With r2SCAN+DMFT at 600 K with a fixed double counting, paramagnetic, we obtain for hexagonal PdVSe$_{4}$ (#194) (double counting: fixed, bands: r2scan, kelvin: 600) a paramagnet's gap by DMFT of 0.0 eV, a paramagnet's largest lasting local moment along one axis by DMFT of 0.80 μB and a largest instantaneous local moment along one axis by DMFT of 1.94 μB.
With r2SCAN, we obtain for hexagonal LiCa$_{2}$Mn$_{2}$P$_{3}$ (#194) a gain of a spin spiral over the lowest collinear order of 17.0 meV per magnetic atom, a period of the spin spiral of 13 Å, an angle from collinear of the spiral's nearest spins that turn of 57 ° and a twist of the spin spiral of 278 ° per nm.
With HSEsol, we obtain for orthorhombic Li$_{3}$VO$_{4}$ (#31) a net magnetic moment of 0.00 μB/atom.
Calculations on monoclinic Ba$_{2}$WPN$_{5}$ (#11) with r2SCAN yield a calculated least direct gap of 2.45 eV.
Calculations on cubic Hf$_{3}$ReOs$_{3}$Ir$_{9}$ (#225) with r2SCAN yield a volume of 15.1 Å³/atom.
Calculations on rhombohedral Mg$_{3}$IrO$_{6}$ (#148) with r2SCAN yield a shear modulus of 82 GPa and a Young's modulus of 209 GPa.
Calculations on monoclinic GeO (#12) (non-spin-polarized) with r2SCAN+rVV10 yield a formation energy of -1.20 eV/atom. Measurements on GeO (phase not stated) find a formation enthalpy of -262 kJ/mol (298 K).
With r2SCAN+rVV10, we obtain for Fe4VSe5 (P21/m) a volume of 19.9 Å³/atom.